DFT results

TiN/1.9 nm HfO2/0.7 nm SiO2 (O plane: 2 N, contact plane: 2 Al + 2 Ga) by r²SCAN => threshold voltage (Vt) -0.948 V, channel carrier density n_s 27.3 10¹²/cm², Φ_m,eff 3.26 eV